Calculated properties

Compound, Space group, Theory, Remark, Energy of mixing from Mo4S3Se2Te3 and Re4S3Se2Te3 in the Cm structure [meV/atom]
ReMo3S3Se2Te3, #8, PBE, doubtful: it includes the strain energy of another functional's geometry, 9.264